rev-vdW-DF2 run on otherwise hydrogen-terminated Si(110) surface, band of the scissor of SiH2 bonded to C and Ge (one mode per cell) at the reacting site after the step SiH3CH3(g) → SiH2CH3* + H* (at two bonded surface atoms (bare Ge and bare Ge)), A_cell = 1.3 nm² (remark: the product may have lower forms) finished: harmonic vibrational wavenumber ν̃ = 904 cm⁻¹
r2SCAN with HSE06 band edges + a polaron self-interaction correction run on cubic MgZn₃Se₄ (P4̄3m), B_Se, chemically ordered alloy, growth conditions giving the lowest formation energy, Δμ(B) = -0.01 eV, Δμ(Se) = -1.7 eV with respect to elemental B and Se (remark: not checked against measurements) finished: ΔE_f(q = 0) with the Fermi energy at the VBM = 4.38 eV, E_form (E_F at midgap) = 4.38 eV
hybrid DFT (HSE06) run on Si dangling bond with C, C, N back bonds plus an extra O, near the interface of nitrided SiO₂ and 4H-SiC(112̄0), interface 2, 0.7 Å inside the 4H-SiC (remark: one site in one model) finished: spin-only total magnetic moment of the supercell, charge state 0 = 1 μ_B, minimum bond length at the O atom (O–Si bond), charge state 0 = 1.637 Å, q_IAO(O), charge state 0 = -0.52 e, Hirshfeld spin moment of the O atom carrying the most spin, charge state 0 = 0.79 μ_B
DD-PBE0 on HSE06 geometries run on HfZrO₄ (hafnium zirconate) (Pc), (C_O + C_O) complex, polar orthorhombic phase, Hf and Zr in alternate (001) planes, charge +1, spin 1/2, on the O site with 2 Hf and 2 Zr at a mean 2.19 Å and the O site with 2 Hf and 2 Zr at a mean 2.19 Å, about C1 symmetry, nucleus: Hf with 6 O at 2.03 to 2.26 Å and 1 C at 2.43 Å, 2.43 Å from the atom with the most spin (remark: this charge is never the stable one) finished: Voronoi spin population of the atom = 0.006 electrons
transition-state theory on r2SCAN+rVV10 run on one Sn adatom at the triangular-microfaceted B step of the Cu(111) surface (remark: this method missed its lab check on barriers; the prefactor is assumed, and may be tenfold off) finished: rate constant k(25 °C) per path for descent of the step by the exchange mechanism = 2.9e+10 s⁻¹
ωB97M-V/SMD//B3LYP-D4 with no outer waters run on aqueous [AsO2(C2O4)(OH)]²⁻, distorted tetrahedral, singlet, ligand bound by 1 carboxyl O; ligand, in any protonation state: oxalate finished: E_HOMO = -9.454 eV, lowest unoccupied MO energy (orbital may be spatially diffuse) = 0.780 eV, implicit solvation energy = -815.0 kJ mol⁻¹, μ (center-of-mass origin) = 10.66 D
DFT (r2SCAN) run on zircon (ZrSiO₄), Asᵢ (remark: the guest may have taken a host atom's site) finished: Bader charge on As for defect charge state q = +3 = 1.95 e
r2SCAN+rVV10 run on non-polar orthorhombic (Pbcn) HfO2 with S on 6.25% of the anion sites, relaxed lattice, Hf₃₂O₆₀S₄ simulation cell finished: V per cation = 37.39 Å^3
DFT (PBEsol) run on Ge (germanium), (P_Ge + Oᵢ) complex, at the measured lattice, charge +1, Cs symmetry, local vibrational mode: the 3rd highest of 4 finished: harmonic vibrational frequency (64-site supercell, single k-point) = 370 cm⁻¹
harmonic transition-state theory on optB88-vdW//rev-vdW-DF2 run on WBr₅* → WBr₄* + Br* on the Si-terminated tetragonal WSi₂(112) surface with 4.8 CH₃/nm² preadsorbed, lateral cell area: 1.24 nm² (remark: the same calculation in rev-vdW-DF2 missed its lab check on clean surfaces' barriers; the surface itself rearranges; the layer rearranges into a higher form than its reference, and a lower one may exist; may be too fast, as any rise to the separated fragments isn't counted) finished: base-10 logarithm of the forward reaction rate constant in s⁻¹ at 200 °C = 10.5, base-10 logarithm of the forward reaction rate constant in s⁻¹ at 300 °C = 10.9, base-10 logarithm of the forward reaction rate constant in s⁻¹ at 400 °C = 11.2
r2SCAN+rVV10 run on SiO₂(101) (α-cristobalite, 4.9 single silanols/nm²), reaction O-Si(NCO)3* + H2O → O-Si(NCO)2(OH)* + HNCO (co-reactant's ligand exchange; following O-H* + Si(NCO)4 → O-Si(NCO)3* + HNCO; the grafted Si is bonded to one O of the surface), lateral cell size 1.63 nm² finished: zero-point energy correction to the activation barrier from the adsorbed state = -0.10 eV, ZPE correction to the TS energy (relative to separated reactants) = 0.02 eV, vibrational zero-point contribution to the adsorption energy ΔE_ads in the pre-reaction complex = 0.11 eV, zero-point energy correction to the reaction energy (separated reactants to separated products) = 0.03 eV
r2SCAN+rVV10 run on OSG (SiCOH) with one methyl group per Si atom (modeled as Si₂₂C₂₂O₃₃H₆₆), one Cl2 molecule, guest in the most stable position of one cell, its centre 2.36 Å from the nearest atom of the empty glass, nearest guest–host pair Cl–H at 2.66 Å (remark: not checked against measurements; the glass is a bond-switching model; for the intact gas, which may also react with the glass) finished: solution energy E_sol (gas-phase reference, negative = bound) = -0.50 eV, ZPE correction to the solution energy = 0.02 eV
transition-state theory with Eckart tunneling on ωB97M-V//ωB97X-D3(BJ) run on protolysis reaction Ga(C₂H₅)₃(g) + CH₃C(O)OH(g) → Ga(CH₃C(O)O)(C₂H₅)₂(g) + C₂H₆(g) (remark: this method missed its lab check on rates; overstated, as the saddle lies below the reactants) finished: log10(k_∞/k_coll) at 100 °C = -1.6, log10(k_∞/k_coll) at 200 °C = -2.5, log10(k_∞/k_coll) at 300 °C = -3.2, log10(k_∞/k_coll) at 400 °C = -3.6
r2SCAN+rVV10 run on wurtzite AlN co-doped with Zn (8.33% of cation sites) and Ti (8.33% of cation sites), biaxially strained (+2%) (0001) film, single Al₄₀Zn₄Ti₄N₄₈ SQS, coherent polarization reversal through the layered hexagonal phase (remark: this method missed its lab check; real films switch at far lower fields) finished: theoretical intrinsic coercivity from the steepest slope of the polarization-reversal path, forward = 22.9 MV/cm, ideal coercive field from the steepest point of the switching energy profile, backward = 22.2 MV/cm
hybrid DFT (HSE06) run on AlN (aluminium nitride), Re_Al, spin-polarized, total moment 1 μB at charge state +1 and 0 μB at charge state 0 (remark: such energies were too low in their lab check) finished: vertical optical emission energy, conduction band to defect, charge +1 before capture = 1.68 eV, vertical optical ionization energy, electron to the conduction band, initial charge state 0 = 3.11 eV, E_em for hole capture at q = 0 (vertical, if radiative) = 2.49 eV, vertical photoionisation energy for hole release from charge state +1 = 3.92 eV
optB88-vdW//rev-vdW-DF2 run on conversion of the adsorbed copper complex Cu(dmap)2 into Cu(CH₃N(CH₃)CH₂C(CH₃)O)(dmap)* + H* on Al-terminated θ-CuAl₂(001) bearing 5.5 C₂H₅ per nm², 1.83 nm² cell, dmap: 1-dimethylamino-2-propoxide (remark: the same calculation in rev-vdW-DF2 missed its lab check on clean surfaces' barriers; the surface itself rearranges; the layer rearranges into a higher form than its reference, and a lower one may exist; the clean surface was searched harder than the layer) finished: ΔE_TS relative to the clean surface (gas-phase reference for both) = 4.52 eV